Compound & Space group & System & Functional & Remark & Static relative permittivity & measured \\
\hline
K2ZnO2 & I4/mmm & - & DFT-PBEsol & - & 6.5 & - \\
AlB4N5 & I-4m2 & -0.75% biaxial strain in the (001) plane & DFT-r2SCAN & - & 8.4 & - \\
beryllium cadmium zinc sulfide Be$_2$CdZn$_2$S$_5$ & R3m, no. 160 & under an applied pressure of 8 GPa & DFT-r2SCAN & - & 7.9 & - \\
Mg$_3$Zn$_2$Se$_2$Te$_3$ & R3m, no. 160 & (10$\bar{1}$0)-plane biaxial strain: +1% & DFT-PBEsol & doubtful & 9.6 & - \\
strontium lead chloride SrPbCl$_4$ & P4/mmm, no. 123 & - & DFT-PBEsol & - & 17.3 & - \\
TiSiO4 & Pnc2 & - & DFT-PBEsol & - & 26.0 & Ti0.5Si0.5O2 (alloy): static permittivity = 23 (sol-gel film calcined at 600 C, 0.5 kHz to 13 MHz, approximate) \\
CsRbHCl & R3m & - & DFT-PBEsol & - & 7.2 & - \\
YCuOSe & P4/nmm, no. 129 & under an applied pressure of 10 GPa & DFT-PBEsol & - & 15.7 & - \\
Ga$_3$Al$_5$As$_4$P$_4$ & R3m, no. 160 & - & DFT-PBEsol & doubtful & 12.1 & - \\
sodium lutetium oxide NaLuO$_2$ & P6$_3$/mmc, no. 194 & ε = +2% along [1$\bar{1}$00], all other strain components zero & DFT-r2SCAN & - & 14.7 & - \\
strontium silver telluride SrAg$_2$Te$_2$ & P$\bar{3}$m1, no. 164 & - & DFT-PBEsol & doubtful & 14.7 & - \\
cesium sodium yttrium chloride CsNa$_2$YCl$_6$ & R3, no. 146 & - & DFT-r2SCAN & - & 6.1 & - \\